Simulation summary

crystal; symmetry; method; result; experiment
C11H11N3S2; P-1; r²SCAN+rVV10; "elastic stiffness C11 18.0 GPa; elastic stiffness C12 8.4 GPa; elastic stiffness C13 9.8 GPa; elastic stiffness C22 24.6 GPa; elastic stiffness C23 12.1 GPa; elastic stiffness C33 21.5 GPa"; -
YCoNiP2; I-4m2; r²SCAN; "intraband plasma frequency 2.32 eV; RMS Fermi velocity 2.84 ×10⁵ m/s; λ × ρ_0 32.3 ×10⁻¹⁶ Ω m²; minimum plasma frequency 2.19 eV; maximum Drude plasma frequency 2.56 eV; ρλ along the most favorable axis 31.6 ×10⁻¹⁶ Ω m²"; -
K3CeNp3S8; R-3m; r²SCAN+rVV10; "neptunium 5f occupation number per atom 4.1; centre of gravity of the occupied Np 5f states with respect to the Fermi energy -0.86 eV; sulfur 3p occupation number per atom 4.7; centre of gravity of the occupied S 3p states with respect to the Fermi energy -2.98 eV"; -
CaIn2As2; R-3m; r²SCAN+rVV10; "indium 5s occupation number per atom 1.1; centre of gravity of the occupied In 5s states with respect to the top of the valence band -6.35 eV; indium 5p occupation number per atom 1.8; arsenic 4s occupation number per atom 1.6; centre of gravity of the occupied As 4s states with respect to the top of the valence band -11.31 eV; arsenic 4p occupation number per atom 4.2"; -
Ca2Ag3TaO6; C2/m; r²SCAN; band gap E_g neglecting spin-orbit coupling (r2SCAN) 2.25 eV; -
CoAuSe2; P21/m; r²SCAN; "interband absorption edge 1.05 eV; solar absorptance at zero transmittance 57 %; fraction of daylight transmitted by a 10-nm-thick film 26 %; energy width ΔE of the hyperbolic window 0.00 eV; mean interband ε″ (800–2500 nm) 3.6"; -
trigonal GeSb4Te7; -; HSE06 + spin-orbit coupling; "minimum electron effective mass m*_e,min over all directions 0.066 m0; electron effective mass along the heaviest direction 1.9 m0; electron DOS effective mass 0.12 m0; effective density of states in the conduction band at 300 K 1.1e+18 per cm³; hole effective mass m_h* 0.078 m0; effective mass of holes m_h along the lowest-mass direction 0.054 m0"; hole mass = 0.46 m_e (conductivity mass, strongly degenerate p-type)
MgAg2In2; Pmmn; r²SCAN; "energy width ΔE of the hyperbolic window 0.00 eV; mean interband ε″ (800–2500 nm) 26"; -